Computed values

Crystal, Case, Functional, Remark, Initial-state Ga 1s binding energy relative to the average for gallium in the defect-free film [eV], Change in the atom's initial-state Ga 1s binding energy on introducing the defect [eV]
amorphous 1:3:2 indium-gallium-zinc oxide, "Ga atom (bonded to 4 O; 3.78 Å from the defect) at an O vacancy (charge +2; the missing O was bonded to 1 In and 2 Ga; nearest metals Ga at 2.2 Å, In at 2.6 Å, Ga at 3.0 Å, Zn at 3.4 Å and In at 3.5 Å)", r2SCAN, "not checked against measurements; a learned potential made the glass; includes a lasting rearrangement of the glass; without the cell's charged background, about 0.2 eV higher per unit of positive charge; with the core hole its sign may differ", -0.11, -0.24
amorphous In-Ga-Zn oxide (In:Ga:Zn = 1:2:1), "Ga atom (bonded to 4 O; 2.66 Å from the defect) at interstitial H (charge -1; as H on metal; nearest metals Ga at 1.6 Å, Ga at 2.4 Å, Ga at 2.7 Å, Ga at 2.8 Å and Zn at 3.4 Å)", r2SCAN, "not checked against measurements; a learned potential made the glass; usually not the lowest form at this charge; without the cell's charged background, about 0.2 eV higher per unit of positive charge; with the core hole its sign may differ", 0.07, -0.25
amorphous form of InGaZnO4, "Ga atom (bonded to 4 O; 2.64 Å from the defect) at interstitial H (charge -1; as H on metal; nearest metals Ga at 1.6 Å, Ga at 2.6 Å, In at 2.7 Å, Zn at 2.9 Å and Ga at 3.0 Å)", r2SCAN, "not checked against measurements; a learned potential made the glass; usually not the lowest form at this charge; without the cell's charged background, about 0.2 eV higher per unit of positive charge; with the core hole its sign may differ", 0.08, -0.08
amorphous gallium zinc oxide with an atomic Ga:Zn ratio of 1:5, "Ga atom (bonded to 4 O; 3.18 Å from the defect) at an O vacancy holding two H (charge +2; as one H on metal and a hydroxyl; the missing O was bonded to 4 Zn; nearest metals Zn at 2.1 Å, Zn at 2.2 Å, Zn at 2.3 Å, Zn at 2.8 Å and Zn at 3.7 Å)", r2SCAN, "not checked against measurements; a learned potential made the glass; without the cell's charged background, about 0.2 eV higher per unit of positive charge; with the core hole its sign may differ", 0.21, 0.22
amorphous form of Ga2O3, "Ga atom (bonded to 5 O; 3.74 Å from the defect) at interstitial H (charge -1; as H on metal; nearest metals Ga at 1.6 Å, Ga at 2.2 Å, Ga at 2.5 Å, Ga at 2.6 Å and Ga at 3.2 Å)", r2SCAN, "not checked against measurements; a learned potential made the glass; usually not the lowest form at this charge; includes a lasting rearrangement of the glass; without the cell's charged background, about 0.2 eV higher per unit of positive charge; with the core hole its sign may differ", 0.02, -0.13
amorphous In-Ga oxide (In:Ga = 3:1), "Ga atom (bonded to 6 O; to 5 O without the defect; 3.97 Å from the defect) at an O vacancy holding one H (charge -1; as H on metal; the missing O was bonded to 3 In and 1 Ga; nearest metals In at 2.1 Å, Ga at 2.2 Å, In at 2.5 Å, In at 2.7 Å and In at 3.7 Å)", r2SCAN, "not checked against measurements; a learned potential made the glass; it may ionize in a larger cell; metals trap two of the electrons, and in HSE06 such forms are almost never as stable as charge +1; without the cell's charged background, about 0.2 eV higher per unit of positive charge; with the core hole its sign may differ", -0.50, -0.54
amorphous 2:2:1 indium-gallium-zinc oxide, "Ga atom (bonded to 4 O; 2.86 Å from the defect) at interstitial H (charge +1; as a hydroxyl; nearest metals Zn at 2.3 Å, Zn at 2.5 Å, In at 2.7 Å, Ga at 2.9 Å and Ga at 3.0 Å)", r2SCAN, "not checked against measurements; a learned potential made the glass; includes a lasting rearrangement of the glass; without the cell's charged background, about 0.2 eV higher per unit of positive charge; with the core hole its sign may differ", 0.50, 0.24
amorphous 1:4:1 indium-gallium-zinc oxide, "Ga atom (bonded to 4 O; 2.54 Å from the defect) at interstitial H (charge +1; as a hydroxyl; nearest metals Ga at 2.3 Å, Zn at 2.5 Å, Ga at 2.5 Å, Ga at 2.5 Å and Zn at 2.8 Å)", r2SCAN, "not checked against measurements; a learned potential made the glass; without the cell's charged background, about 0.2 eV higher per unit of positive charge; with the core hole its sign may differ", 0.17, 0.16